When Ba2MgCd4Al3 (No. 115) is calculated with MACE-MPA-0 (machine-learned potential), the incompressibility is 33 GPa.

When A15 V3Sn (Pm-3n) is calculated with TM, the E_f is -0.19 eV per atom. Experimentally, it has a formation enthalpy of -0.173 eV/atom (cubic, 298 K).

We ran GGA-PBEsol on orthorhombic copper germanide (+1% uniaxial strain parallel to [100]) and found that its near-Fermi-level density of states (DOS, window half-width ≈ 0.2 eV) is 0.272 states/eV per atom, its E_strain is 0.522 meV atom⁻¹ and its uniaxial stress (+ tensile, − compressive) is 1.469 GPa.

We ran SevenNet-l3i5 (machine-learned potential) on Mg4ZnSeTe4 (No. 160) and found that its E_f is -0.86 eV per atom.

When RbHg4P3 (R-3m) is calculated with MACE-MPA-0 (machine-learned potential), the lowest optical phonon frequency at Γ (imaginary shown as negative) is -27.32 cm⁻¹.

We ran LDA on Li9NSe3 (Pm-3m) and found that its calculated energy gap is 2.15 eV.

When CsSrP (P4/nmm) (on the lattice of CsCaP) is calculated with GGA-PBEsol, the calculated energy gap is 1.34 eV.

When NbW2AgAl5 (No. 5) ((100) in-plane biaxial strain of +0.5%) is calculated with r²SCAN, the atomic volume is 16.0 A^3/atom.

We ran rSCAN on PdPt3Si4 (No. 2) (-4.5% uniaxial strain parallel to [100]) and found that its near-Fermi-level density of states (DOS, window half-width ≈ 0.4 eV) is 0.243 states/eV per atom.

When MgHgTe2 (No. 31) (-1.5% uniaxial strain parallel to [010]) is calculated with vdW-DF2, the calculated energy gap is 0.43 eV.

We ran GGA-PBEsol on scandium aluminate (No. 11) (remark: without LO-TO splitting) and found that its maximum zone-center phonon frequency (no LO-TO splitting) is 793 cm⁻¹.

We ran PET-OMat-S (machine-learned potential) on YCr3Ni2 (No. 191) (remark: without LO-TO splitting) and found that its maximum zone-center phonon frequency (no LO-TO splitting) is 281 cm⁻¹.